BaAl2Ge2 (space group I4/mmm, tetragonal) by LDA (remark: doubtful: it includes the strain energy of another functional's geometry) -> formation energy from the elements -0.5 eV atom⁻¹
LaGaN2 (space group P3_121, trigonal) by LAK (remark: doubtful: it includes the strain energy of another functional's geometry) -> formation energy from the elements -1.1 eV atom⁻¹
Ti2Mn3Te4 (space group Cm, monoclinic) by r2SCAN (remark: doubtful: it includes the strain energy of another functional's geometry) -> formation energy from the elements -0.5 eV atom⁻¹
beta-PtO2 (space group Pnnm) by r2SCAN -> formation energy from the elements -0.6 eV atom⁻¹ [experiment: PtO2 (phase not stated): formation enthalpy = -134 kJ/mol (298 K)]
V5MoMn4 (space group P4/mmm, tetragonal) by HSE06 (remark: doubtful: it includes the strain energy of another functional's geometry) -> formation energy from the elements 0.4 eV atom⁻¹
Ta2CrS5Se (space group Cm) by rVV10 -> formation energy from the elements -1.0 eV atom⁻¹
GaAl4P4As (space group Cm) by TM (remark: doubtful: it includes the strain energy of another functional's geometry) -> formation energy from the elements -0.5 eV atom⁻¹
GeSc2Te4 (space group I-4m2) by LDA -> formation energy from the elements -0.8 eV atom⁻¹